compound	space group	case	theory	remark	result
Sc2IrNi2Pt	C2/m, #12	-	HSE06	doubtful: the cell and its end members may not have kept one structure	energy relative to the composition-weighted average of Sc2IrNi3 and Sc2IrPt3 in their R-3m forms -64.78 meV/atom
Y2I3	C2/m, #12	Ti_Y center (9-fold site), 1 in 12	vdW-DF	-	net μ_spin per cell 1 Bohr magnetons; maximum local spin moment 1.507 Bohr magnetons
Heusler Co2MnGa	-	Pd_Co center, 1 in 16	PBEsol	-	lattice parameter a 5.667 angstrom; average distance from the dopant site to its 8 nearest neighbors 2.522 angstrom; change in average atomic volume 1.777 %
Ta4AlGe	P4/mcc, #124	-	HISS	-	density of states within about 0.4 eV of the Fermi energy 0.403 states/eV per atom
cesium tetrabromogallate (CsGaBr4)	Pnma, #62	neutral v_Cs center, 24-atom cell, from the pure elements	r²SCAN	doubtful: it includes the strain energy of another functional's geometry	defect formation enthalpy ΔHf 5.73 eV
Ta2WMo	Fm-3m, #225	-	optB88-vdW	-	density of states within about 0.4 eV of the Fermi energy 0.733 states/eV per atom
WMoIrAg(001) surface	Pmma, #51	9.8 Å film	HSE06	-	calculated band gap Eg 0.00 eV
Mg3Y3PdCuGa	P-6, #174	Cd_Cu center, 16.7% Cd	HSE06	-	density of states within about 0.4 eV of the Fermi energy 0.587 states/eV per atom
Ru2Si	Pnma	Ni substituting for Si, 1 in 8	optB88-vdW	doubtful: it includes the strain energy of another functional's geometry	substitutional energy 1.71 eV
Ca3Mg2Ga4(110) surface	C2/m, #12	12.4 Å film	HSE06	doubtful: it includes the strain energy of another functional's geometry	surface formation energy 0.86 J/m^2
Ag2F5(100) surface	C2/c, #15	13.5 Å film	PBEsol	-	surface formation energy 0.21 J/m^2
YZnNiGe2	I-4m2, #119	Hf_Y center, 1 in 5	MACE-MPA-0 (machine-learned potential)	-	substitutional energy 1.65 eV